Computed values

- SrPdAs in P63/mmc, (10-13) surface: r²SCAN+rVV10 surface energy per unit area 1.11 J m⁻²
- (331) YPdPo surface in F-43m: r²SCAN+rVV10 surface energy per unit area 0.68 J m⁻²
- (110) Th₃GeS₂ surface in I4/mmm: DFT (PBE) surface energy per unit area 0.75 J m⁻²
- (11-20) LaTa₃B₂ surface in P6/mmm: r²SCAN+rVV10 surface energy per unit area 2.42 J m⁻²
- (001) RbAlSi surface in P4/nmm: DFT (PBE) surface energy per unit area 0.03 J m⁻²
- (010) Lu₄In₂Se₇ surface in Amm2, another cut: r²SCAN+rVV10 surface energy per unit area 0.49 J m⁻²
- B19 TiAu in Pmma, (100) surface: r²SCAN+rVV10 surface energy per unit area 1.95 J m⁻²
- (01-12) Co₃AlO₆ surface in R3, no spin: DFT (r2SCAN) surface energy per unit area 1.87 J m⁻²